ZnTe (space group F-43m), Rh on Zn's site, with the pure elements as reservoirs by rev-vdW-DF2 with HSE06 band edges (remark: not checked against measurements) => formation energy with Fermi level in mid gap 2.17 eV, most stable charge with Fermi level in mid gap 0.00 e
CdMg₃Te₄ (space group P4̄3m, No. 215), Ta-on-Cd substitution, ordered alloy, chemical potentials referenced to the elemental phases by r2SCAN+rVV10 with HSE06 band edges (remark: not checked against measurements) => formation energy with Fermi level in mid gap 2.80 eV, most stable charge with Fermi level in mid gap 1 e
Al₇BN₈ (space group Cm, No. 8), Ni interstitial, atomically ordered alloy, growth limit most favourable to defect formation, nickel chemical potential of 0 eV measured from the element by r2SCAN with HSE06 band edges (remark: a lower state may be missing; not checked against measurements) => formation energy with Fermi level in mid gap 2.26 eV
c-BN, Ar interstitial, each chemical potential set to the energy per atom of the pure element by r2SCAN with HSE06 band edges (remark: a lower state may be missing; not checked against measurements) => formation energy with Fermi level in mid gap 24.82 eV, most stable charge with Fermi level in mid gap 1 e